First-principles data

CH3CHNCH3 on Al-terminated Ni2Al3(10-11)
functional: RPBE//rev-vdW-DF2
remark: the same calculation in rev-vdW-DF2 missed its lab check on binding energies
harmonic free energy of adsorption at 10 Pa (200 °C): 0.04 eV
harmonic free energy of adsorption at 10 Pa (300 °C): 0.33 eV
harmonic free energy of adsorption at 10 Pa (400 °C): 0.61 eV

gas-phase ligand exchange Ni(CH2CHCH2)Cp + SiH2I2 → NiCpI + SiH2ICH2CHCH2
functional: PW6B95-D3(BJ)//ωB97X-D3(BJ)
remark: not checked against measurements; part of the path wasn't followed, so the barrier may be higher
transition-state enthalpy at 298 K (relative to the separated reactants, singlet path, step 2 of 2): 60.3 kJ/mol

B1 zirconium nitride, N vacancy neighboring F replacing N, in the lowest-energy configuration along its migration path
functional: DFT (PBEsol)
remark: not checked against measurements
lowest principal value of the elastic dipole (positive if it expands the crystal): 5.0 eV
middle principal value of the elastic dipole (positive if it expands the crystal): 6.5 eV
highest principal value of the elastic dipole (positive if it expands the crystal): 7.3 eV

gas-phase ligand exchange Rh(acac)(cod) + AlCl3 → Rh(cod)Cl + Al(acac)Cl2, acac: acetylacetonate, cod: 1,5-cyclooctadiene
functional: transition-state theory with Eckart tunneling on r2SCAN-D4//ωB97X-D3(BJ)
remark: not checked against measurements; a lower saddle may exist; a far lower saddle may exist; overstated, as the saddle lies below the reactants
log10 of the rate constant in cm³ molecule⁻¹ s⁻¹ (100 °C, high-pressure limit): -11.3
log10 of the rate constant in cm³ molecule⁻¹ s⁻¹ (200 °C, high-pressure limit): -12.2
log10 of the rate constant in cm³ molecule⁻¹ s⁻¹ (300 °C, high-pressure limit): -12.8
log10 of the rate constant in cm³ molecule⁻¹ s⁻¹ (400 °C, high-pressure limit): -13.2

clean 2×1-reconstructed Si(001) surface, band of the symmetric Ge-H stretch of GeH2 bonded to two Ge (one mode per cell) at the reacting site after the step Ge2H6(g) → Ge2H5* + H* (at neighbouring atoms of two dimers in one row (bare Si and bare Ge)), 2.4 nm² supercell
functional: rev-vdW-DF2
remark: the product may have lower forms
mean length of the stretching bonds: 1.542 Å

corundum (alumina), Ge replacing Al neighboring Ge replacing Al, most favourable atomic arrangement for each defect charge
functional: hybrid DFT (HSE06)
remark: the pair may not be bound; its two charges lie on unlike sites or axes; not checked against measurements
transition level above valence band (0/-2): 6.10 eV
pressure coefficient of the transition level's height above the valence band (0/-2): 37 meV/GPa
pressure coefficient of the transition level's depth below the conduction band (0/-2): 14 meV/GPa

bare m-HfO2(001) surface, surface Hf atom (bonded to 4 O, and to N of the adsorbate; 1.0 Å below the adsorbate-free surface's top heavy atom) beside reacted SiH(NMe2)3 (split into C4H13N2Si (on Hf and O) and C2H6N (on Hf)), areal coverage of 0.95 per square nanometer
functional: PBEsol ΔSCF on r2SCAN+rVV10 geometries
remark: its lab check passed, but had no case like this; the surface is metastable, as it has a lower form; other products may be lower; less sure for a transition metal in a compound
core-level Hf 4f7/2 binding-energy shift (relative to the substrate's own line): -0.21 eV

amorphous SiO2 slab bearing 4.1 OH per square nanometer of surface, band of the O-H stretch of weakly hydrogen-bonded OH bonded to Hf and Si (one mode per cell) at the reacting site before the step O-H* + (O)2HfCl2* → (O)3HfCl* + HCl (earlier: HfCl4 binds at O-H and loses Cl as HCl, then the grafted group loses Cl as HCl to another O-H), 1.5 nm² supercell
functional: DFT (PBEsol)
remark: not checked against measurements; one small patch, and a learned potential made the glass; rough, from few k-points
infrared intensity (per cell, summed over both in-plane directions): 69 km/mol

gas-phase dissociative electron attachment e⁻ + Sb(NEtMe)2(OH) → Sb(NEtMe)2 + OH⁻
functional: B2GP-PLYP-D3(BJ)//ωB97X-D3(BJ)
remark: not checked against measurements
thermochemical threshold energy at 0 K: 1.91 eV

monoclinic gallium oxide, Ga vacancy neighboring Zr replacing Ga, defect charge -2, Ga site with CN = 4, host d(Ga–O) = 1.84–1.87 Å
functional: DFT (r2SCAN)
Bader charge of O (one atom 2.0 Å from the defect's centre): -1.31 e
Bader charge of O (mean over 5 atoms 2.1 Å from the defect's centre): -1.31 e
Bader charge of Ga (mean over 4 atoms 2.9 Å from the defect's centre): 1.97 e
Bader charge of Ga (mean over 3 atoms 3.4 Å from the defect's centre): 1.91 e
Bader charge of O (mean over 2 atoms 3.8 Å from the defect's centre): -1.27 e

bare Cu(110), ordered monolayer of the phosphonic acid C8H19O3P (R-PO(OH)2 → RPO3H* + ½ H2, R = octyl), 4.46 molecules per nm², 2 per cell
functional: r2SCAN+rVV10 on rev-vdW-DF2 geometries
remark: not checked against measurements
work function of the uncoated surface: 4.55 eV

gas-phase ion-pair formation e⁻ + AsH(NEt2)2 → AsH(NEt2)⁻ + NEt2⁺ (rearranged) + e⁻
functional: ωB97M-V//ωB97X-D3(BJ)
remark: not checked against measurements
thermochemical threshold energy at 0 K: 6.36 eV

amorphous mixed oxide of indium, gallium and zinc in the atomic proportions 1:2:1, In atom (bonded to 6 O; 3.01 Å from the defect) at interstitial H (charge +1; as a hydroxyl; nearest metals Ga at 2.5 Å, Ga at 2.5 Å, Zn at 2.9 Å, In at 3.0 Å and In at 4.0 Å)
functional: DFT (r2SCAN)
remark: not checked against measurements; a learned potential made the glass; includes a lasting rearrangement of the glass; without the cell's charged background, about 0.2 eV higher per unit of positive charge; with the core hole its sign may differ
initial-state In 1s binding-energy shift (relative to its element's mean in the defect-free film): 0.13 eV
initial-state In 1s binding-energy shift (relative to the same atom without the defect): 0.10 eV

reaction HfCp2(NH)Cl* → HfCp2Cl* + NH* on Hf/N-terminated HfN(100)
functional: harmonic transition-state theory on rev-vdW-DF2
remark: this method missed its lab check on barriers; a lower path, on which other bonds change too, may exist; the barrier may be too low, as DFT didn't follow the whole path; the barrier may be far too high, as the path may not begin at the reactant's lowest pose
log10 of the forward rate constant in s⁻¹ (200 °C): -9.8
log10 of the forward rate constant in s⁻¹ (300 °C): -5.9
log10 of the forward rate constant in s⁻¹ (400 °C): -3.2
log10 of the backward rate constant in s⁻¹ (300 °C, per site at unit coverages): 2.2

c-indium oxide, Tc replacing In, charge +3, spin 1/2, on the In site with 6 O at a mean 2.19 Å, about C2 symmetry, nucleus: O with 1 Tc at 1.85 Å and 3 In at 2.34 to 2.42 Å, 1.85 Å from the atom with the most spin, mean of 2 alike
functional: hybrid DFT (HSE06)
principal ¹⁷O hyperfine value (smallest in size): 7.81 MHz
principal ¹⁷O hyperfine value (middle in size): 9.75 MHz
principal ¹⁷O hyperfine value (largest in size): -35.7 MHz
core-polarization part of the isotropic ¹⁷O hyperfine coupling: 10.1 MHz

step H2O* → OH* + H* on p-cymene-precovered Ru(10-15) (0.6 p-cymene/nm²), 1.69 nm² cell, cymene: p-cymene
functional: rev-vdW-DF2
remark: not checked against measurements; the search may have missed a lower arrangement of the layer
reaction energy (each species adsorbed separately): -0.88 eV

clean anatase TiO2(101), Ta atom (in C8H24N4Ta; bonded to 4 N, and to 3 O of the surface) of the adsorbed product of the step Ta(NMe2)5 → Ta(NMe2)4* + NMe2*, areal coverage of 0.86 per square nanometer
functional: r2SCAN on r2SCAN+rVV10 geometries
remark: the product may have lower forms
Bader charge of Ta (ground state): 2.72 e
Bader charge of Ta (with the core hole, counting its charge): 2.47 e
adsorbate's gain of Bader electrons with the core hole (which overstates the charge transfer): 0.50

atomic H adsorbed on Si-terminated PtSi(011) (axes b < a < c) precovered with 5.1 H per nm², 1.58 nm² cell
functional: rev-vdW-DF2
net Bader charge on the adsorbate: -0.07 e
work function change on adsorption: 0.00 eV
highest harmonic wavenumber of the adsorbate: 1956 cm-1

Al3O3N in the amorphous state, reaction Al-O + HCl → Al-Cl + H-O of one molecule with one Al-O bond, one typical site, r(Al–O) = 1.76 Å, CN of attacked Al = 2 O + 2 N, CN of leaving O = 3 Al, θ(Al–O–Al) = 93°, 137° from the reacting bond
functional: r2SCAN+rVV10
remark: a learned potential made the glass; other bonds change too; the attacked bond doesn't fully break
zero-point correction to the transition-state energy (relative to the free gas and the empty glass): 0.06 eV
zero-point correction to the reaction energy (from the free gas and the empty glass): 0.17 eV

SrTiO3 (perovskite, 8 f.u. cell, 1 Nd in place of Sr, 1 Al in place of Ti), space group P1, single quasi-random configuration, relaxed stress-free cell, referred to pseudocubic axes a ≤ b ≤ c
functional: DFT (PBEsol)
remark: not checked against measurements
lattice constant a: 3.859 Å
lattice constant b: 3.877 Å
lattice constant c: 3.878 Å
volume per formula unit: 58.03 Å³
mean bond angle at the anions that join octahedra: 168.6 degrees
largest deviation of a cell angle from 90°: 0.2 degrees

amorphous Ga-Zn mixed oxide with a molar Ga-to-Zn ratio of 1:1, Ga atom (bonded to 4 O at 1.81 to 1.92 Å) (the 5th highest in coupling of 6 such), no defects, quench #3
functional: LAK on r2SCAN geometries
remark: such values missed their lab check; a learned potential made the glass
quadrupole coupling C_Q of ⁷¹Ga: -16.3 MHz

the aqueous cleavage of the Ge-Si bond of GeH2F-SiH3 (a cluster model of SiGe) by HF2⁻, 3 further explicit waters, etchant at 1 mol/L, associative path
functional: LC-ωPBE-D3(BJ)/SMD//B3LYP-D4
remark: this method missed its lab check; rough, as its top isn't a saddle; ωB97M-V's barriers for Ge and SiGe are far above those from measured etch rates
Gibbs energy barrier at 25 °C (largest rise from the reactants or any minimum reached first): 168.3 kJ/mol
log10 of the Eyring rate per bond in s⁻¹ (25 °C, 1 mol/L of etchant): -16.7

monoclinic Mo3Al8 (space group C2/m), Al vacancy neighboring a N interstitial defect, Al vacancy on Wyckoff 4i, NN Mo at 2.55 Å, β = 101°
functional: r2SCAN + defect scattering theory
remark: not checked against measurements; only the initial slope, as a whole at.% may add far less
residual resistivity in the dilute limit (averaged over directions): 153 μΩ cm per at.%
residual resistivity in the dilute limit (along a): 124 μΩ cm per at.%
residual resistivity in the dilute limit (along b): 204 μΩ cm per at.%
residual resistivity in the dilute limit (along c): 138 μΩ cm per at.%

clean (111) surface of iridium, band of the C-H stretch of CH3 bonded to N (the higher in wavenumber of 2 such; 2 modes per cell) at the reacting site after the step SiMe3* → SiMe2* + Me* (earlier: SiMe3(NMe2) dissociates at its bond to NMe2), 1.0 nm² supercell
functional: rev-vdW-DF2
remark: the product may have lower forms
mean length of the stretching bonds: 1.106 Å

diffusion of the O interstitial or interstitialcy along the Σ17 (410)[001] symmetric tilt grain boundary in rock-salt TiN
functional: DFT (PBEsol)
remark: not checked against measurements
migration barrier (along [001]): 1.09 eV
migration barrier (along [1-40]): 4.23 eV
migration barrier in the easiest direction minus the bulk's: 0.25 eV
migration barrier in the easiest direction minus the bulk's, plus the segregation energy: -5.52 eV

amorphous mixed oxide of indium, gallium and zinc in the atomic proportions 2:3:1, In atom (neighbours O at 1.99, 2.09, 2.13, 2.32 and 2.36 Å; nearest metal Zn at 3.10 Å; 4.96 Å from the defect) at an O vacancy with one H 2.3 Å away (charge 0; as H on metal; the missing O was bonded to 2 Ga and 1 Zn; the metals nearest to the vacant site are Ga at 1.6 Å, Zn at 2.6 Å, Ga at 2.9 Å, Zn at 3.4 Å and Ga at 3.4 Å)
functional: LAK on r2SCAN geometries
remark: not checked against measurements; a learned potential made the glass; the isotropic part lacks core polarization; this form is never the stable one in HSE06
isotropic ¹¹⁵In hyperfine coupling: 18.1 MHz
principal ¹¹⁵In hyperfine value (smallest in size): 17.8 MHz
principal ¹¹⁵In hyperfine value (middle in size): 18.2 MHz
principal ¹¹⁵In hyperfine value (largest in size): 18.5 MHz

the gas-phase dissociation Cr(CO)5(SMe2) → Cr(CO)5 + Me2S
functional: PBE0-D3(BJ)//ωB97X-D3(BJ)
remark: not checked against measurements
bond dissociation energy at 0 K: 1.47 eV

cubic BN (F-43m) with O/(O+N) = 1.56% (1.3×10²¹ cm⁻³), periodically repeated neutral dopants, lattice constants fixed at the undoped r2SCAN values, no SOC
functional: TASK on r2SCAN geometries
remark: not checked against measurements; the Fermi level is uncertain
Fermi level above the conduction band edge: 0.367 eV

short-circuited capacitor of tetragonal P4mm PbZr0.5Ti0.5O3(001) with Rh-terminated RhAl(001) electrodes, 16 cation planes thick, ending in (Zr,Ti)O2 below and PbO above, ordered alloy, CsCl-type RhAl strained to fit the film, abrupt single-domain model, at the top electrode
functional: RPBE on r2SCAN+rVV10 geometries
remark: the same calculation in r2SCAN+rVV10 missed its lab check; the electrode is strained by up to 5.2%; a band edge is near the Fermi level in r2SCAN+rVV10, so carriers may spill into the film; includes any change in the interface's bonding
change in the electron barrier on polarization switching (pointing away from the electrode minus toward it): 0.56 eV

SiH3SiHSiH3/TaSi2(10-12) (Si termination, CH3 precoverage 7.9 nm⁻²), 1.53 nm² surface supercell
functional: rev-vdW-DF2
remark: this method missed its lab check on clean surfaces; the surface itself rearranges; the layer rearranges into a higher form than its reference, and a lower one may exist; an adsorbed state may be short-lived; an adsorbate has partly split; the layer has a lower arrangement that the search missed
change in adsorption energy from the clean surface (positive if weaker): 1.54 eV

the transition state of the gas-phase abstraction Hf(N(CH3)2)3Cp + H → Hf(CH3NCH2)(N(CH3)2)2Cp + H2, doublet path
functional: ωB97X-D3(BJ)
C-H distance (breaking bond): 1.22 Å
C-H Mayer bond order (breaking bond): 0.69
H-H distance (forming bond): 1.16 Å
H-H Mayer bond order (forming bond): 0.25

amorphous In-Ga mixed oxide with a molar In-to-Ga ratio of 1:2, O atom (bonded to 3 In; 3.36 Å from the defect) at an O vacancy holding one H (charge +1; as H on metal; the missing O was bonded to 1 In and 2 Ga; nearest metals Ga at 1.7 Å, In at 2.0 Å, Ga at 2.6 Å, Ga at 3.3 Å and In at 3.4 Å)
functional: DFT (r2SCAN)
remark: such values missed their lab check; a learned potential made the glass
quadrupole coupling C_Q of ¹⁷O: 4.92 MHz
field-gradient asymmetry η: 0.79